## Ba₃SrAs₃ (space group P2₁3, #198)
r2SCAN+rVV10 results
nearest-neighbour bond length d(Sr–As): 3.21 angstrom
nearest-neighbour bond length d(Ba–As): 3.25 angstrom

## Ni11As8 (space group P41212)
r²SCAN results
nearest-neighbour bond length d(Ni–As): 2.29 angstrom

## Cu3AgZn2 (space group C2/m)
r²SCAN results
nearest-neighbour bond length d(Cu–Zn): 2.52 angstrom
shortest Cu–Cu bond length: 2.53 angstrom
nearest-neighbour bond length d(Ag–Zn): 2.66 angstrom

## Y2NiIrSi4 (space group Amm2)
r²SCAN results
nearest-neighbour bond length d(Ni–Si): 2.23 angstrom
nearest-neighbour bond length d(Ir–Si): 2.34 angstrom
nearest-neighbour bond length d(Y–Si): 3.03 angstrom

## CsNpF₅ (space group C2/c, #15)
r²SCAN results
nearest-neighbour bond length d(Np–F): 2.11 angstrom
nearest-neighbour bond length d(Cs–F): 2.94 angstrom

## La2Pd4GeSb3 (space group P-4m2)
r²SCAN results
nearest-neighbour bond length d(Pd–Ge): 2.61 angstrom
nearest-neighbour bond length d(Pd–Sb): 2.61 angstrom
nearest-neighbour bond length d(La–Sb): 3.47 angstrom

## KNaAgSb (space group P2₁/m, #11)
r2SCAN+rVV10 results
nearest-neighbour bond length d(Ag–Sb): 2.70 angstrom
nearest-neighbour bond length d(Na–Sb): 3.20 angstrom
nearest-neighbour bond length d(K–Ag): 3.45 angstrom

## Ca₄Cu₃Ag (space group Pmm2, #25)
r²SCAN results
shortest Cu–Cu bond length: 2.46 angstrom
nearest-neighbour bond length d(Cu–Ag): 2.61 angstrom
nearest-neighbour bond length d(Ca–Cu): 2.96 angstrom
nearest-neighbour bond length d(Ca–Ag): 3.12 angstrom